Calculated properties

Q: What does LDA on r²SCAN+rVV10 geometries give for the short-circuited Mo(110)/Pca2_1-Hf0.5Zr0.5O2(001)/Mo(110) heterostructure (8 cation planes thick, ordered alloy, bcc Mo strained to fit the film, abrupt single-domain model, polarization counted from cubic fluorite, with 1/2 F added for each outermost cation at its top interface) (remark: not checked against measurements; such voltages were far off in lab checks, mostly with the wrong sign)?
A: The V_bi at D = 0 (top electron barrier minus bottom) is 0.01 V.